Simulation summary

formula  case  functional  remark  minimum C–H bond length [angstrom]  longest C–H bond length [angstrom]  minimum C–C bond length [angstrom]  upper end of the C–C bond-length range [angstrom]  height above the topmost non-hydrogen atom of the adsorbate-free surface [angstrom]
amorphous SiO2 with 4.1 OH per nm²  C atom (in a molecule with no bond to the surface; bonded to 2 H and 2 C) of intact adsorbed (3-aminopropyl)triethoxysilane, coverage 0.69 per nm²  r²SCAN+rVV10  one small patch, and a learned potential made the glass; the surface is metastable, as it has a lower form  1.09  1.10  1.52  1.54  1.7